First-principles data

Calculations on Al5CuMoW (P4/mmm, no. 123) (-1.6% equibiaxial strain in (001)) with PW91 yield a mean atomic volume of 14.4 A^3/atom.
Calculations on a sheet of Sc2SeTe2 (+1.2% uniaxial strain in its plane, at right angles to a shortest lattice vector) with GLLB-SC yield a direction-averaged hole mass mh (harmonic mean) of 0.233 m_0.
With DFT (LDA), we obtain for MgS4SeZn4 (R3m, no. 160) a heat of formation of -0.96 eV/atom.
Calculations on BrCl2CsPb perovskite (P4/mmm, no. 123) (-1.2% equibiaxial strain in (100)) with DFT (PBE) yield a unit-cell edge length c of 5.960 Å, a density of 4.193 g/cc, a mean nearest-neighbour distance of 3.113 Å, a shortest bond length from Cs to its first coordination sphere of 4.039 Å, a maximum distance from Cs to its first-shell neighbors of 4.143 Å and a strain perpendicular to the (100) plane of 0.399 %.
With DFT (PBEsol), we obtain for FeMnO3 (R3c, no. 161) (under 12 GPa pressure) a mean atomic volume of 8.3 A^3/atom.
Calculations on Ba2HgMnS4 (P4/mmm, no. 123) (sheared by +1.5% between the [100] and [001] axes) with revPBE yield a density of states within about 0.2 eV of the Fermi energy of 0.229 states/eV per atom, a DOS spin polarization near EF of -71.68 % and a highest spin moment of any atom of 3.905 Bohr magnetons.
With r2SCAN+rVV10, we obtain for HfS8V2Zr (P2/m, no. 10) (FM ordering) a calculated band-gap energy of 0.00 eV.
Calculations on BaC2 (C2/c, no. 15) with DFT (PBE) yield a calculated direct band gap of 2.197 eV.
With DFT (PBEsol), we obtain for BiFeO6PbTi (Imm2, no. 44) (+1% equibiaxial strain in (001)) (remark: doubtful) a direction-averaged hole mass mh (harmonic mean) of 1.845 m_0.
Calculations on AgCeCuGe2 (I-4m2, no. 119) (-1% equibiaxial strain in (001)) with DFT (PBE) yield a highest spin moment of any atom of 0.650 Bohr magnetons, a strain energy of 1.538 meV atom⁻¹ and a mean in-plane stress (negative in compression) of -1.334 GPa.
Calculations on Co4LiScSe8 (F-43m, no. 216) with DFT (r2SCAN) yield a direction-averaged hole mass mh (harmonic mean) of 2.173 m_0, a Voigt–Reuss–Hill shear modulus of 29.50 GPa, a Hill-averaged Young's modulus of 78.60 GPa, a second-order elastic constant C11 of 105.8 GPa and a second-order elastic constant C12 of 64.29 GPa.
With DFT (PBE), we obtain for CuNiSi4 (P4/mmm, no. 123) (under 6 GPa pressure) a mean atomic volume of 13.8 A^3/atom.